Compound  System  Functional  Remark  Oxygen–zinc bond length [Å]  Interatomic distance of the O-Si bond (substrate to adsorbate) [Å]
hydroxylated wurtzite ZnO(0001) (5.6 bridging OH/nm²)  surface O atom (bonded to Zn, and to Si of the adsorbate; 0.1 Å above the adsorbate-free surface's top heavy atom) beside the adsorbed product of the step O-H* + SiH3(NiPr2) → O-SiH3* + HNiPr2, adsorbate coverage of 0.92 per nm²  r2SCAN+rVV10  the slab has an unscreened polarization field; the product may have lower forms  2.09  1.62